Simulation summary

At the PBE level, Zr$_{3}$Cu$_{2}$K$_{2}$Se$_{8}$ (#12) shows a crystallographic density D$_{x}$ of 4.70 g/cm^3 and a cohesive energy of 4.42 eV/atom.